Calculated properties

Task: estimate the r²SCAN result for an O atom (bonded to 3 In and 1 Zn; 3.84 Å from the defect) at an O vacancy (charge 0; the missing O was bonded to 2 In and 1 Ga; nearest metals Ga at 1.2 Å, In at 1.8 Å, In at 2.6 Å, Ga at 3.3 Å and Zn at 3.6 Å) in InGaZnO4 in a low-density amorphous state at 5.53 g/cm³ (remark: not checked against measurements; a learned potential made the glass; with the core hole its sign may differ).
Answer: initial-state O 1s core-level shift (CLS) from the mean O binding energy in the defect-free film -0.26 eV and O 1s BE shift (initial state only, same atom, defective minus pristine) -0.09 eV

Task: estimate the r2SCAN+rVV10 result for EtCOOH adsorbed on bare Ir(111) (undissociated, 0.98 molecules/nm²).
Answer: net Bader charge of the adsorbate 0.04 e and adsorbate-induced work function change -1.15 eV

Task: estimate the scalar-relativistic r2SCAN result for an isolated pair of neutral N and Mn atoms (lowest electronic state found, head-on collision, by centre-of-mass energy) (remark: not checked against measurements).
Answer: minimum approach distance at an energy of 1000 eV 0.3529 Å and minimum approach distance at an energy of 3000 eV 0.2189 Å

Q: What does HSE06 give for the Si_i defect in corundum (Al2O3) (remark: a lower state may be missing; this method missed its lab check on levels)?
A: The ZPL (h⁺ capture at q = +3) is 4.14 eV, the lattice relaxation energy for hole capture by the +3 charge state is 2.38 eV, the emission peak energy for radiative hole capture in charge state +3 is 1.75 eV and the PL FWHM (300 K, hole capture, initial charge +3) is 1.01 eV.

Task: estimate the LAK on r2SCAN geometries result for a Zn atom (bonded to 4 O; 3.20 Å from the defect) at an O vacancy holding one H (charge +1; as H on metal; the missing O was bonded to 2 In and 1 Zn; nearest metals In at 2.1 Å, In at 2.1 Å, Zn at 2.2 Å, In at 3.2 Å and Zn at 3.2 Å) in amorphous In-Ga-Zn oxide (In:Ga:Zn = 5:1:3) (remark: such values missed their lab check; a learned potential made the glass).
Answer: C_Q(⁶⁷Zn) -16.6 MHz

Q: What does optB88-vdW//r2SCAN+rVV10 give for the reaction Ru(acac)2(CO)2 → Ru(acac)2(CO)* + CO (Ru(acac)2(CO)2 = bis(acetylacetonato)dicarbonylruthenium) on AlN(0001) slab in which three of every four top aluminum atoms carry NH2 and the fourth carries NH3 (1.00 nm² supercell) (remark: r2SCAN+rVV10 missed its lab check on barriers; the polar slab has an unscreened field)?
A: The ETS relative to the separated reactants is 1.04 eV.

Q: What does transition-state theory on r2SCAN+rVV10 give for the reaction Ru(chd)(CO)3 → Ru(chd)(CO)2* + CO (Ru(chd)(CO)3 = tricarbonyl(1,3-cyclohexadiene)ruthenium) at a full inhibitor layer of acetic acid (bound by AcOH + NH2* → C2H3O2* + NH3; 4.3 per nm²), less one molecule per cell, on amorphous Si3N4 with 4.3×10¹⁴ cm⁻² NH2 and 4.3×10¹⁴ cm⁻² NH (1.16 nm² surface unit cell, gas-phase pressure of 10 Pa) (remark: not checked against measurements; an unconfirmed saddle; its edge-sharing tetrahedra may be unusually reactive; one patch of a glass that a learned potential made; the slab has a lower form; with estimated vibrations)?
A: The log10 of the site-normalized net reaction rate in s⁻¹ at 150 °C, with competing channels neglected is -11.7, the log10 of the site-normalized net reaction rate in s⁻¹ at 250 °C, with competing channels neglected is -9.5 and the log10 of the site-normalized net reaction rate in s⁻¹ at 350 °C, with competing channels neglected is -8.1.

Q: What does ωB97M-V//ωB97X-D3(BJ) give for gaseous AlF3(CO) (name: carbonyltrifluoroaluminium)?
A: The F 2p weight in the hole orbital created by vertical ionization is 100 % and the rms radius of the hole orbital for vertical ionization is 1.8 Å.

Q: What does ωB97M-V//ωB97X-D3(BJ) give for the unimolecular decomposition Si(O)H⁻ → H⁻ + SiO in vacuum (remark: not checked against measurements)?
A: The dissociation energy at 0 K is 2.08 eV.

Q: What does PBEsol ΔSCF on r2SCAN geometries give for a W atom (bonded to 1 O at 2.06 Å and 10 W at 2.69 to 3.25 Å; bonded to the added O; 4.4 Å into the electrode from the electrode's outer plane) at interstitial O (3.3 Å into the electrode from the electrode's outer plane) in a stack of amorphous Al2O3 sandwiched between W(110) electrodes with 6.2 additional O atoms/nm² (remark: atoms' shifts narrowly missed their lab check; one small model of the interface; the stack has a lower, rebuilt form)?
A: The W 4f7/2 binding energy relative to the Fermi level, calibrated to one measured line is 31.34 eV, the W 4f core-level shift relative to the mean binding energy inside the defect-free electrode is 0.18 eV, the initial-state contribution to the W 4f core-level shift relative to the mean line position inside the electrode without the defect is 0.28 eV and the W 4f final-state shift vs. the mean peak position in the electrode interior in the absence of the defect is -0.10 eV.

Task: estimate the HSE06+D3(BJ)//r2SCAN+rVV10 result for Ni_6 cluster on 1L-WS2 (unreacted adsorbed state) (remark: the same calculation in r2SCAN+rVV10 missed its lab check; the program warned about an electronic state).
Answer: energy of the heaped or upright form less the flat-lying form -0.12 eV

Q: What does r2SCAN+rVV10 give for the reaction O-H* + MoCp2H2 → O-MoH(C5H5)2* + H2 (MoCp2H2 = bis(cyclopentadienyl)dihydridomolybdenum) at a full inhibitor layer of (dimethylamino)trimethylsilane (bound by SiMe3(NMe2) + H* → SiC3H9* + C2H7N; 2.8 per nm²), less one molecule per cell, on OH-terminated amorphous SiO2 (4.1 OH nm⁻²) (1.45 nm² supercell) (remark: a spectator ligand has slipped on or left its metal; one patch of a glass that a learned potential made; the slab has a lower form)?
A: The distance between the two reacting hydrogen atoms at the transition state is 0.83 Å, the Mo–O distance between the reacting atoms in the transition state is 2.35 Å, the O–H distance between the reacting atoms in the transition state is 1.66 Å and the Mo–H distance between the reacting atoms in the transition state is 1.91 Å.

Task: estimate the rev-vdW-DF2 result for Ti(CH3CH(CH2)O) adsorbed on Si/Ti-terminated C54-TiSi2(131) (axes a < b < c).
Answer: smallest bond length between Ti of the adsorbate and Si of the surface 2.53 Å, nearest-neighbor distance from adsorbate Ti to surface Ti 2.87 Å, smallest bond length between O of the adsorbate and Ti of the surface 1.92 Å, r_max(Ti–C), adsorbate-internal bonds 2.58 Å, C-C bond length of the adsorbed species 1.51 Å and Ti–O bond distance in the adsorbate 1.98 Å

Q: What does GGA-PBEsol give for interstitial Cl in a stack of orthorhombic Hf0.5Zr0.5O2 between TiN(111) electrodes with 5.6 more O per nm² (1.5 Å from the outermost atomic plane of the electrode at interface 1, 6.3×10¹³ cm⁻²) (remark: one site in one model; the defect moves or rebonds away from this site)?
A: The number of electrons transferred from the defect to the electrode (Bader) is 0.42 and the charge state of the Cl atom by Bader charge partitioning is -0.79 e.

Task: estimate the HISS result for N on O's site in amorphous In-Ga-Zn oxide (In:Ga:Zn = 5:1:6) (at an O site originally bonded to Zn at 2.02 Å, Zn at 2.03 Å, In at 2.17 Å, In at 2.19 Å, Fermi level at the conduction band minimum, against ½N2 and ½O2) (remark: a learned potential made the glass; not checked against measurements, and a related check on crystals missed; one site in one model).
Answer: formation energy in charge state +1 5.73 eV and formation energy in charge state -1 4.20 eV

Task: estimate the GGA-PBEsol result for Al (space group Fm-3m) (isotropic in-plane tensile strain, (111) orientation, out-of-plane lattice spacing optimized).
Answer: average biaxial true stress at 0.8% equibiaxial strain 1.05 GPa, average biaxial true stress at 2% equibiaxial strain 2.39 GPa, average biaxial true stress at 4% equibiaxial strain 4.15 GPa, average biaxial true stress at 6% equibiaxial strain 5.43 GPa, average biaxial true stress at 8% equibiaxial strain 6.23 GPa and average biaxial true stress at 10% equibiaxial strain 6.74 GPa